Calculations on dissociative electron attachment to gas-phase CH₃ yielding CH₂⁻ + H with B2GP-PLYP-D3(BJ)//ωB97X-D3(BJ) (remark: not checked against measurements) yield a thermodynamic threshold energy at 0 K of 4.11 eV.
Calculations on the gas-phase dissociative ionization e⁻ + HfH(NMe2)3 → Hf(NMe2)3⁺ + H + 2 e⁻ with ωB97M-V//ωB97X-D3(BJ) (remark: not checked against measurements) yield a thermodynamic threshold energy at 0 K of 8.87 eV.
Calculations on Te⁺ production in the gas phase through e⁻ + TeS → Te⁺ + S + 2e⁻ with PBE0-D3(BJ)//ωB97X-D3(BJ) (remark: not checked against measurements) yield a thermodynamic threshold energy at 0 K of 12.40 eV.
With ωB97M-V//ωB97X-D3(BJ), we obtain for the gas-phase dissociative ionization e⁻ + RuOBr → RuBr + O⁺ + 2 e⁻ (remark: not checked against measurements; a ground state's spin is unsure) a thermodynamic threshold energy at 0 K of 18.10 eV.